With optB88-vdW, we obtain for CaCl6CsSb [P312] (+1% biaxial strain in the (0001) plane, other dimensions held) a calculated VBM–CBM gap of 3.45 eV.
With HSE06+D3, we obtain for Xe (xenon) [Fm-3m] a calculated lowest direct bandgap of 7.383 eV. Experiment gives Xe (solid, Fm-3m) a band gap of 9.28 eV (exciton absorption spectrum).
Calculations on CdPb3S3Se [R3m] with r²SCAN+rVV10 yield a calculated lowest direct bandgap of 0.929 eV.
Calculations on InSiTe3 [C2/m] with rev-vdW-DF2 (remark: doubtful) yield a hole effective mass mh* harmonically averaged over directions of 0.386 m_0.
Calculations on Ni2Se4Si [Fd-3m] with WC yield a DOS within ~0.4 eV of EF of 0.593 states/eV per atom.
Calculations on Ni2AgSn [Ama2] (at 6 GPa) with DFT (PBEsol) yield a DOS within ~0.2 eV of EF of 0.609 states/eV per atom.
Calculations on Al8Cu [I4/mmm] (on the lattice of NbAl8) with MS0 yield a calculated VBM–CBM gap of 0.00 eV.
With evGW0@r²SCAN, we obtain for InN4Sc3 [R3m] (+3.6% biaxial strain in the (0001) plane, other dimensions held) a calculated VBM–CBM gap of 2.33 eV.